Computed values

With spin-polarized r2SCAN+rVV10 on geometries relaxed without spin, we obtain for a wurtzite-type Al0.86Sc0.14N(0001) capacitor with V-terminated VN(111) electrodes at zero bias (idealized single-domain stack with sharp interfaces, film of 8 cation planes with minority cations ordered in zigzag chains, its in-plane lattice imposed on VN (NaCl prototype)) (remark: the same calculation in HSE06 missed its lab check) an electron barrier (interface that the polarization points away from) of 1.15 eV, an electron barrier (interface that the polarization points toward) of 2.16 eV, a hole barrier (interface that the polarization points away from) of 2.79 eV and a hole barrier (interface that the polarization points toward) of 1.77 eV.
Calculations on a short-circuited Pt(111)/wurtzite Al0.67Sc0.33N(0001)/Pt(111) capacitor (8 cation planes thick, ordered alloy with zigzag chains of the rarer cation, fcc Pt strained to fit the film, single domain, with 1/3 O added for each outermost cation at its top interface, polarized away from the top interface) with TASK on r2SCAN+rVV10 geometries (remark: the same calculation in HSE06 missed its lab check; an interface reacted) yield an electron barrier (interface that the polarization points away from) of 1.93 eV, an electron barrier (interface that the polarization points toward) of 2.73 eV, a hole barrier (interface that the polarization points away from) of 2.13 eV and a hole barrier (interface that the polarization points toward) of 1.33 eV.
With PBEsol with a finer k-mesh on r2SCAN+rVV10 geometries, we obtain for a short-circuited Mo(110)/Hf0.5Zr0.5O2(001)/Mo(110) capacitor with a polar Pca2_1 film (thickness 8 cation planes, ordered alloy, bcc Mo electrodes strained onto the film, abrupt single-domain, P with respect to cubic fluorite, top interface with its first electrode layer replaced by Al, P directed toward the top) (remark: the same calculation in HSE06 missed its lab check) an electron barrier (interface that the polarization points away from) of 1.25 eV, an electron barrier (interface that the polarization points toward) of 0.44 eV, a hole barrier (interface that the polarization points away from) of 2.77 eV and a hole barrier (interface that the polarization points toward) of 3.57 eV.
Calculations on a wurtzite-structured Ga0.67Sc0.33N(0001) thin film with boron-terminated ZrB2(0001) top and bottom electrodes shorted together (abrupt-interface single-domain slab with 8 cation planes, minority cations forming ordered zigzag chains, film lattice imposed in plane on AlB2-type ZrB2) with PBEsol on r2SCAN+rVV10 geometries (remark: the same calculation in HSE06 missed its lab check) yield an electron barrier (interface that the polarization points away from) of 1.07 eV, an electron barrier (interface that the polarization points toward) of 1.96 eV, a hole barrier (interface that the polarization points away from) of 1.99 eV and a hole barrier (interface that the polarization points toward) of 1.10 eV.
Calculations on a short-circuited Pt(111)/wurtzite AlN(0001)/Pt(111) capacitor (8 cation planes thick, fcc Pt strained to fit the film, abrupt single-domain model, with 1/3 N removed and 1/3 O added for each outermost cation at its top interface, polarized away from the top interface) with RPBE on r2SCAN+rVV10 geometries (remark: the same calculation in HSE06 missed its lab check; an electrode reconstructed) yield an electron barrier (interface that the polarization points away from) of 2.94 eV, an electron barrier (interface that the polarization points toward) of 3.05 eV, a hole barrier (interface that the polarization points away from) of 1.40 eV and a hole barrier (interface that the polarization points toward) of 1.29 eV.
With PBEsol with a finer k-mesh on r2SCAN+rVV10 geometries, we obtain for a short-circuited Ni(001)/wurtzite AlN(0001)/Ni(001) capacitor (8 cation layers thick, fcc Ni strained to match the film, abrupt interfaces, single domain) (remark: the same calculation in HSE06 missed its lab check; the electrode is strained by up to 5.8%) an electron barrier (interface that the polarization points away from) of 2.52 eV, an electron barrier (interface that the polarization points toward) of 2.63 eV, a hole barrier (interface that the polarization points away from) of 1.70 eV and a hole barrier (interface that the polarization points toward) of 1.59 eV.
With PBEsol on r2SCAN+rVV10 geometries, we obtain for a shorted capacitor of wurtzite Al0.67Sc0.33N (0001) between Ti-ended TiN(111) electrodes (8 cation planes thick, ordered alloy with zigzag chains of the rarer cation, rock-salt TiN strained to fit the film, abrupt single-domain model, with Ta in place of the metal of the electrode's first plane at its top interface, polarized away from the top interface) (remark: the same calculation in HSE06 missed its lab check; the electrode is strained by up to 5.6%; an electrode reconstructed) an electron barrier (interface that the polarization points away from) of 0.52 eV, an electron barrier (interface that the polarization points toward) of 1.44 eV, a hole barrier (interface that the polarization points away from) of 2.38 eV and a hole barrier (interface that the polarization points toward) of 1.46 eV.
Calculations on a shorted capacitor of tetragonal (P4mm) BaTiO3 (001) between Pt(001) electrodes (17 cation planes thick, ending in TiO2, fcc Pt strained to fit the film, abrupt single-domain model, with Nb in place of all the outermost cations at its top interface, polarized toward the top interface) with r2SCAN+rVV10 (remark: the same calculation in HSE06 missed its lab check) yield an electron barrier (interface that the polarization points away from) of 0.41 eV, an electron barrier (interface that the polarization points toward) of 0.71 eV, a hole barrier (interface that the polarization points away from) of 1.82 eV and a hole barrier (interface that the polarization points toward) of 1.52 eV.
Calculations on a short-circuited Ru(0001)/HfO2(111)/Ru(0001) capacitor with a polar Pca2_1 film (6 cation planes thick, hcp Ru strained to fit the film, abrupt single-domain model, polarization counted from cubic fluorite, with 1 O added for each outermost cation at its top interface, polarized away from the top interface) with PBEsol on r2SCAN+rVV10 geometries (remark: the same calculation in HSE06 missed its lab check) yield an electron barrier (interface that the polarization points away from) of 2.57 eV, an electron barrier (interface that the polarization points toward) of 2.02 eV, a hole barrier (interface that the polarization points away from) of 1.72 eV and a hole barrier (interface that the polarization points toward) of 2.27 eV.
With TASK on r2SCAN+rVV10 geometries, we obtain for a short-circuited Ru(0001)/ZrO2(111)/Ru(0001) capacitor with a polar Pca2_1 film (6 cation planes thick, hcp Ru strained to fit the film, abrupt single-domain model, polarization counted from cubic fluorite, with 1 O added for each outermost cation at its top interface, polarized toward the top interface) (remark: the same calculation in HSE06 missed its lab check) an electron barrier (interface that the polarization points away from) of 1.97 eV, an electron barrier (interface that the polarization points toward) of 2.59 eV, a hole barrier (interface that the polarization points away from) of 3.13 eV and a hole barrier (interface that the polarization points toward) of 2.50 eV.
Calculations on a short-circuited Nb(111)/wurtzite Al0.67Sc0.33N(0001)/Nb(111) capacitor (thickness 8 cation layers, zigzag-chain ordering of the minority cation, bcc-Nb strained to the film's in-plane lattice, single domain, abrupt interfaces) with r2SCAN+rVV10 (remark: the same calculation in HSE06 missed its lab check; the electrode is strained by up to 5.3%) yield an electron barrier (interface that the polarization points away from) of 1.09 eV, an electron barrier (interface that the polarization points toward) of 0.88 eV, a hole barrier (interface that the polarization points away from) of 2.19 eV and a hole barrier (interface that the polarization points toward) of 2.40 eV.
Calculations on an orthorhombic (Pca2_1) Hf0.5Zr0.5O2(001) ferroelectric capacitor with Ti-terminated TiN(111) electrodes at zero bias (8 cation planes thick, ordered alloy, rock-salt TiN strained to fit the film, single domain, polarization counted from cubic fluorite, with Al in place of all the outermost cations and 1/2 O removed for each outermost cation at its top interface, polarized toward the top interface) with r2SCAN+rVV10 (remark: the same calculation in HSE06 missed its lab check; an interface reacted) yield an electron barrier (interface that the polarization points away from) of 0.89 eV, an electron barrier (interface that the polarization points toward) of 0.56 eV, a hole barrier (interface that the polarization points away from) of 3.70 eV and a hole barrier (interface that the polarization points toward) of 4.04 eV.